DFT results

crystal	symmetry	functional	result
YCuS2	R-3m	r2SCAN + SOC	spin splitting ΔEVB 0.00 meV; valence-band spin-splitting strength αv 0.00 eV Å; energy separation of the spin-split conduction bands 0.00 meV; conduction-band spin-splitting constant α 0.00 eV Å
Gd2Pd2Pb	P4/mbm	r2SCAN	electronic density of states N(EF) with SO coupling 0.52 per eV per atom